Calculated properties

AgAuCd2Sb2 (R3m), (11-20) surface, 4.7 Å film
functional: MACE-MPA-0 (machine-learned potential)
surface energy σ: 0.34 J/m²

Cr1 Ge1 Nb1 (P-62m), (10-10)-oriented surface, 11.6 Å slab
functional: GGA-PBEsol
remark: doubtful
DOS within ~0.2 eV of E_F: 0.826 states/eV per atom

germanium nitride (I-43d), C replacing N (C_N), substitution level 1/16
functional: PBE+D3
energy of substitution: 2.22 eV

tungsten, (111)-oriented surface, 6.4 Å slab
functional: PW91
DOS within ~0.2 eV of E_F: 0.937 states/eV per atom

Fe1 Ni1 S4 (P2/m)
functional: LDA
computed energy gap: 0.00 eV

MgZnGe2O6 (R3), neutral Ge-on-Mg antisite, 40-atom cell, from the pure elements
functional: GGA-PBEsol
E_f: 5.18 eV

indium arsenide, film with its surfaces parallel to the (110) planes, roughly 9 Å in thickness, outermost As sites occupied by P
functional: HSE06@PBE
electron affinity χ: 4.04 eV

O8 Sn1 Ti3 (R-3)
functional: GGA-PBEsol
volume per atom: 9.9 A^3/atom